DFT results

GaP (F-43m) with Si on 6.25% of the P sites (1.5×10²¹ cm⁻³), periodic array of neutral dopants, at the undoped r2SCAN lattice, no spin-orbit coupling; r²SCAN (remark: not checked against measurements); energy of the conduction valley at L relative to the band edge (undoped host): 0.186 eV; change on doping in the energy of the conduction valley at L relative to the band edge: 0.025 eV; energy of the conduction valley at Γ relative to the band edge (undoped host): 0.485 eV; change on doping in the energy of the conduction valley at Γ relative to the band edge: 0.123 eV